DFT results

We ran rev-vdW-DF2 on tetragonal TiMnTe8 [P422, tetragonal] and found that its electronic DOS in a window of about ±0.4 eV centered on the Fermi energy is 0.530 states/eV per atom, its near-EF spin polarization is 27.48 %, its maximum spin magnetic moment on a single atom is 2.919 μB and its alloy formation enthalpy from the P4/mcc parent compounds TiTe4 and MnTe4 is 9.245 meV/atom. When Zn_i^× in rhombohedral BaCuZn2 [R-3m, rhombohedral] (32-atom supercell) is calculated with DFT-HSE06, the electronic DOS in a window of about ±0.4 eV centered on the Fermi energy is 0.468 states/eV per atom. When tetragonal YRhAu2 [I-4m2, tetragonal] is calculated with DFT-r2SCAN, the electronic DOS in a window of about ±0.4 eV centered on the Fermi energy is 0.393 states/eV per atom. We ran DFT-HSE06 on O_i^× in orthorhombic Si3C [Cmcm, orthorhombic] (32-atom supercell) and found that its electronic DOS in a window of about ±0.4 eV centered on the Fermi energy is 0.035 states/eV per atom.